First-principles data

PBEsol predicts that tetragonal AsMgPt<sub>5</sub> in P4/mmm (r2SCAN lattice parameters and atomic positions) has a Sharvin conductance per unit area through the (001) plane of 0.443 ×10¹⁵ S/m², a Sharvin conductance per unit area through the (100) plane of 0.459 ×10¹⁵ S/m², a Sharvin conductance per unit area through the (110) plane of 0.471 ×10¹⁵ S/m², a Sharvin conductance per unit area through the (101) plane of 0.466 ×10¹⁵ S/m² and a Sharvin conductance per unit area through the (111) plane of 0.473 ×10¹⁵ S/m².
r²SCAN+SOC predicts that tetragonal Pd<sub>5</sub>SeZn in P4/mmm (r2SCAN lattice parameters and atomic positions) has a Sharvin conductance per unit area through the (001) plane of 0.307 ×10¹⁵ S/m², a Sharvin conductance per unit area through the (100) plane of 0.224 ×10¹⁵ S/m², a Sharvin conductance per unit area through the (110) plane of 0.226 ×10¹⁵ S/m², a Sharvin conductance per unit area through the (101) plane of 0.252 ×10¹⁵ S/m² and a Sharvin conductance per unit area through the (111) plane of 0.238 ×10¹⁵ S/m².
PBEsol predicts that hexagonal BaPt in P6<sub>3</sub>/mmc (r2SCAN lattice parameters and atomic positions) has a Sharvin conductance per unit area through the (0001) plane of 0.123 ×10¹⁵ S/m², a Sharvin conductance per unit area through the (10-10) plane of 0.135 ×10¹⁵ S/m², a Sharvin conductance per unit area through the (11-20) plane of 0.135 ×10¹⁵ S/m² and a Sharvin conductance per unit area through the (10-11) plane of 0.141 ×10¹⁵ S/m².
LAK gives Ru2Si in Pnma (r2SCAN structure, axes b < a < c) a Sharvin conductance per unit area through the (111) plane of 0.638 ×10¹⁵ S/m².
HSE06 gives tetragonal Si<sub>3</sub>V<sub>5</sub> (r2SCAN lattice parameters and atomic positions) a Sharvin conductance per unit area through the (001) plane of 0.235 ×10¹⁵ S/m², a Sharvin conductance per unit area through the (100) plane of 0.208 ×10¹⁵ S/m², a Sharvin conductance per unit area through the (110) plane of 0.217 ×10¹⁵ S/m², a Sharvin conductance per unit area through the (101) plane of 0.237 ×10¹⁵ S/m² and a Sharvin conductance per unit area through the (111) plane of 0.238 ×10¹⁵ S/m².
LAK predicts that hexagonal BaMg<sub>2</sub> in P6<sub>3</sub>/mmc (r2SCAN lattice parameters and atomic positions) has a Sharvin conductance per unit area through the (0001) plane of 0.177 ×10¹⁵ S/m², a Sharvin conductance per unit area through the (10-10) plane of 0.364 ×10¹⁵ S/m², a Sharvin conductance per unit area through the (11-20) plane of 0.373 ×10¹⁵ S/m² and a Sharvin conductance per unit area through the (10-11) plane of 0.337 ×10¹⁵ S/m².
r2SCAN predicts that NbSn2 in Fddd (r2SCAN structure, axes a < b < c) has a Sharvin conductance per unit area through the (001) plane of 0.303 ×10¹⁵ S/m², a Sharvin conductance per unit area through the (100) plane of 0.347 ×10¹⁵ S/m², a Sharvin conductance per unit area through the (010) plane of 0.401 ×10¹⁵ S/m², a Sharvin conductance per unit area through the (110) plane of 0.371 ×10¹⁵ S/m², a Sharvin conductance per unit area through the (101) plane of 0.344 ×10¹⁵ S/m² and a Sharvin conductance per unit area through the (011) plane of 0.396 ×10¹⁵ S/m².
HSE06 gives cubic RhTe<sub>2</sub> in Pa-3 (r2SCAN lattice parameters and atomic positions) a Sharvin conductance per unit area through the (001) plane of 0.487 ×10¹⁵ S/m², a Sharvin conductance per unit area through the (110) plane of 0.495 ×10¹⁵ S/m² and a Sharvin conductance per unit area through the (111) plane of 0.482 ×10¹⁵ S/m².